DFT results

[r2SCAN+rVV10] α-cristobalite SiO2(101) with 4.9 NH2 per nm², reaction N-H* + MoOCl4 → N-MoCl4(OH)*, 1.63 nm² cell (remark: includes a surface proton's move; other bonds change too; the slab has a lower form; the surface is metastable, as it has a lower form): length of the H-O bond created by the reaction, measured in the product = 0.97 Å, length of the Mo-N bond created by the reaction, measured in the product = 1.90 Å